1. SiO<sub>2</sub>(101) (α-cristobalite, OSiMe3: 2.4 nm⁻², OH: 2.4 nm⁻²), surface Si atom (bonded to O and 2 C, and to Si of the adsorbate; 1.4 Å below the adsorbate-free surface's top heavy atom) beside reacted SiCl2 (turned into CH3Cl2Si (with CH3 from the slab, on Si)), areal coverage of 0.61 per square nanometer: PBEsol ΔSCF on r2SCAN+rVV10 geometries (remark: its lab check passed, but had no case like this; one of several forms of this termination; other products may be lower) core-level Si 2p3/2 binding energy (from the vacuum level of the adsorbate-free surface, calibrated to one measured line) 105.65 eV, core-level Si 2p3/2 binding-energy shift (relative to the substrate's own line) -1.93 eV
2. fully H-covered Si(111) (one terminal H per top Si), surface Si atom (bonded to 3 Si, and to S of the adsorbate; level with the adsorbate-free surface's top heavy atom) beside reacted atomic S (turned into SH (with H from the slab, on Si)), areal coverage of 0.87 per square nanometer: r2SCAN ΔSCF on r2SCAN+rVV10 geometries (remark: its lab check passed, but had no case like this; other products may be lower) core-level Si 2p3/2 binding energy (from the vacuum level of the adsorbate-free surface, calibrated to one measured line) 104.55 eV, core-level Si 2p3/2 binding-energy shift (relative to the substrate's own line) 0.55 eV, initial-state part of the Si 2p3/2 shift (relative to the substrate's own line) 0.37 eV, final-state (screening) part of the Si 2p3/2 shift (relative to the substrate's own line) 0.18 eV
3. bare, distorted (100) surface of cubic TaN, Si atom (bonded to H and 3 C) of intact adsorbed SiHMe3, areal coverage of 0.65 per square nanometer: r2SCAN ΔSCF on r2SCAN+rVV10 geometries (remark: its lab check passed, but had no case like this; the thin slab distorts; the surface is metastable, as it has a lower form; the slab is probably too thin, so it may be 0.4 eV off; at best metastable, as a reacted form is lower; the hole is probably overscreened in this small cell) core-level Si 2p3/2 binding energy (from the Fermi level, calibrated to one measured line) 101.85 eV
4. clean monoclinic HfO<sub>2</sub>(001) surface, Si atom (in C3H10NSi; bonded to N and 3 C) of reacted SiMe3(NHSiMe3) (split into C3H10NSi (on Hf) and C3H9Si (on O)), areal coverage of 0.95 per square nanometer: PBEsol ΔSCF on r2SCAN+rVV10 geometries (remark: its lab check passed, but had no case like this; the surface is metastable, as it has a lower form; other products may be lower) core-level Si 2p3/2 binding energy (from the vacuum level of the adsorbate-free surface, calibrated to one measured line) 105.72 eV